[HSE] Al2InAs2Sb in P3m1, No. 156, Se substituting for As (site 3 of 4), 1 out of 12: calculated gap between filled and empty levels = 0.000 eV
[GGA-PBEsol] InAl5P3As3 in P3m1, Sn substituting for Al (site 4 of 5), 20% Sn: density of states within about 0.4 eV of the Fermi level = 0.308 states/eV per atom
[BEEF-vdW] MoTa in Pmmm, No. 47, (110) surface, 11.7 Å thin film: calculated band gap = 0.00 eV
[HISS] IrMoZrHf in F-43m, No. 216: density of states within about 0.4 eV of the Fermi level = 0.629 states/eV per atom
[DFT-LDA] MoZrSi in Pnma, No. 62 (remark: doubtful: it includes the strain energy of another functional's geometry): formation energy = -0.76 eV per atom
[SevenNet-l3i5 (machine-learned potential)] FeNbY2Si2 in P-4m2, No. 115, Ru substituting for Fe, 1 out of 4: substitution energy = -0.71 eV
[HSE] LaRu2AlO6 in Pmn21, (010) surface, 11.1 Å film: ionization potential = 3.82 eV
[r²SCAN] Ga3Al5As7Sb in Cm, neutral As vacancy (site 6 of 7), 32-atom cell: mean outward shift of the defect site's first shell of neighbours = -0.298 Å, largest shift of a host atom = 0.696 Å
[r²SCAN] Co5Fe2Ti in I4/mmm, No. 139, (100) surface, 3.9 Å thin film (remark: doubtful): surface energy = 2.35 J/m²
[r2SCAN+SOC] NiMgCaGe2 in I-4m2, No. 119: density of states within about 0.4 eV of the Fermi level = 0.471 states/eV per atom
[GGA-PBEsol] Ca2NBr in R-3m, No. 166, (11-20) surface, 3.7 Å thin film: electron affinity = 1.84 eV
[MS1] Al3CuTi2 in P6_3/mmc, No. 194: density of states within about 0.4 eV of the Fermi level = 0.565 states/eV per atom, spin polarisation near the Fermi level = -29.68 %, largest spin moment on one atom = 0.624 μB
[GGA-PBEsol] triclinic WCuO4, Ti substituting for Cu, 1 out of 4 (remark: not the ground state): substitution energy = -7.04 eV
[HSE] BiAu4In2Sb in Amm2, No. 38: density of states within about 0.4 eV of the Fermi level = 0.325 states/eV per atom
[GGA-PBEsol] BiAg14Au in Amm2, No. 38, neutral vacancy on the Ag sublattice (site 3 of 7), vs. pure elements, 32 atoms/cell: formation energy = 0.77 eV
[r2SCAN+D3(BJ)-ATM] Mo4Ge3Si5 in P4mm, No. 99, Ta substituting for Mo (site 4 of 4), 1 out of 16: substitution energy = 0.25 eV
[r2SCAN+D3(BJ)-ATM] Sn3Pd12Ti in P4/mmm, No. 123, neutral Sn-on-Pd antisite (site 5 of 5), 32-atom supercell: density of states within about 0.4 eV of the Fermi level = 0.377 states/eV per atom
[evGW@r2SCAN] BaHBr2 in P2/m, No. 10: calculated band gap = 7.74 eV
[DFT-LDA] GaAlAsSb in P3m1, neutral Ga-on-Sb antisite (next to 4 Ga), 36-atom cell, from the pure elements (remark: doubtful: it includes the strain energy of another functional's geometry): formation energy = 1.15 eV
[SevenNet-l3i5+D3(BJ) (machine-learned potential)] Al6GaP4As3 in R3m, No. 160, neutral H interstitial defect, vs. pure elements, 42 atoms/cell: formation energy = 0.51 eV
[r²SCAN] Cu2ZrF8 in I422, (101) surface, 4.7 Å film: largest spin moment on one atom = 0.774 μB
[TPSSh] Tl2ScLaSe4 in P2/m, No. 10, neutral vacancy on the Se sublattice (next to 1 La, 2 Sc and 3 Tl), 32-atom supercell: calculated widest gap near the Fermi level = 0.968 eV, calculated gap between filled and empty levels = 0.681 eV
[r²SCAN] InPd7Sb2 in I4/mmm, No. 139, neutral vacancy on the Sb sublattice, vs. pure elements, 30 atoms/cell: formation energy = 2.99 eV
[PET-OMat-S (machine-learned potential)] Ni6Sc2B in Fm-3m, No. 225, Ga substituting for B, 1 out of 4: substitution energy = 1.45 eV